1. orthorhombic C27La2Nb25 (space group Immm, No. 71), near configuration: r²SCAN shortest distance between the two La atoms 3.018 Å
2. orthorhombic BPd2(1 1 0) surface (space group Pnnm, No. 58), 10.4 Å thick film: HSE work function 4.36 eV
3. double perovskite AgAuCl6Cs2 (space group I4/mmm, No. 139): vdW-DF3-opt2 calculated smallest direct gap 1.065 eV
4. tetragonal Ga2MoNb2(1 0 0) surface (space group P4/mbm, No. 127), 13.5 Å thick film: r²SCAN surface energy 2.58 J/m2